Simulation summary

Cr2Mn (P-3m1), (02-21) surface by r2SCAN+rVV10 → surface formation energy 2.26 J m⁻²
copper manganese tin oxide (Cu$_{2}$MnSnO$_{4}$) (P2/m, No. 10) by r2SCAN+U → volumetric mass density 5.81 g cm⁻³, energy relative to the most stable decomposition products 56 meV atom⁻¹